Computed values

YNi4Cu8 (I4/mmm), (112) surface, no spin | r²SCAN | work function Φ 4.29 eV
(0001) rhombohedral Sc8C3N surface (R-3m) | r²SCAN | work function Φ 4.29 eV
SmAg2Zn3 (P6/mmm), (20-21) surface | r²SCAN | work function Φ 3.77 eV
(211) tetragonal Sr2CuN2 surface (I4/mmm) | r²SCAN | work function Φ 2.39 eV